compound, symmetry, system, functional, remark, formation energy from the elements [eV atom⁻¹]
Pt4Cu3, #139, -, TM, doubtful: it includes the strain energy of another functional's geometry, -0.08
Ca4AuSnN2, #38, -, r2SCAN meta-GGA, -, -0.88
Na4TlI5, Immm, -, PET-MAD-S 1.6+D3(BJ) (machine-learned potential), -, -1.52
YNi2Cu4, I4/mmm, -, DFT (PBEsol), -, -0.17
K2Na2PdPtAs4, #12, -, HSE06 hybrid DFT, -, -0.62
Ti2FePtSb2, #122, -, r2SCAN meta-GGA, -, -0.71
LaScLu2S6, #31, -, r2SCAN meta-GGA, -, -2.29
Na3Cu3P2Se7S, #1, -, PBEsol+D3, doubtful: it includes the strain energy of another functional's geometry, -0.40
RuTlF6, #166, -, DFT-LDA, doubtful: it includes the strain energy of another functional's geometry, -2.06
Ti8Ir2AgAu, #139, -, r²SCAN-L, -, -0.45
Mg2Y2Cu, Ibam, -, BEEF-vdW, doubtful: it includes the strain energy of another functional's geometry, -0.11
SrLaGe4, #119, -, PBEsol+D3(BJ), doubtful: it includes the strain energy of another functional's geometry, -0.67
Sr7CaRu4Ga4, #160, -, r2SCAN meta-GGA, -, -0.23
BaMg2S3, #71, -, GAM, doubtful: it includes the strain energy of another functional's geometry, -1.26
TaNb2W3, #123, -, r2SCAN meta-GGA, -, -0.06
NbSn, #63, -, DFT (PBEsol), -, -0.15
Cs2CaI4, #139, -, WC, -, -1.96
Cs2LaAgI6, #164, -, PBEsol+D3, doubtful: it includes the strain energy of another functional's geometry, -1.77
CaMgNbN3, #5, -, SevenNet-0 (machine-learned potential), -, -1.04
Ti5WRu6, #71, -, HSE06 hybrid DFT, doubtful: it includes the strain energy of another functional's geometry, -0.79
Ta2Ru5As, #55, -, PET-MAD-S 1.6 (machine-learned potential), -, -0.38
Cs2TaBr6, #225, -, DFT (PBEsol), -, -1.49
Sc4ZrRh5, P4/mmm, -, r2SCAN meta-GGA, -, -1.04
Sr4SiGeF16, #12, -, MS0, doubtful: it includes the strain energy of another functional's geometry, -3.48
SrCaCo4B4, #22, -, DFT-LDA, doubtful: it includes the strain energy of another functional's geometry, -0.36
Be8HfZr3, #69, -, optB86b-vdW, doubtful: it includes the strain energy of another functional's geometry, -0.17
InGa3AsSb3, #8, -, BEEF-vdW, doubtful: it includes the strain energy of another functional's geometry, 0.06
SrCaPtLi, Cm, -, r²SCAN-L, doubtful: it includes the strain energy of another functional's geometry, -0.54
ZrSn4S2Se8, #8, "2D sheet, layer count 1", r²SCAN+D3(BJ)+SOC, doubtful: it includes the strain energy of another functional's geometry, -0.59
Cr2C, #70, -, PET-OMat-S (machine-learned potential), -, 0.00
KTlInF7, #38, -, MS2, doubtful: it includes the strain energy of another functional's geometry, -2.25
Sb3Te2Se2, #12, -, PET-OMAD-S (machine-learned potential), -, -0.14